Within r2SCAN meta-GGA, ordered Sn0.5Ge0.5Se0.125S0.875 (space group P21, #4) is found to have a minimum VB1–VB2 splitting over states near the VBM of 0.11 eV, a lowest hole effective mass in any crystal direction of 0.26 mₑ, an effective hole mass m_h* along the direction of largest mass of 3.64 mₑ, a VB1–VB2 splitting at the VBM of 0.47 eV and an average in-plane hole effective mass (r2SCAN) of 0.28 mₑ.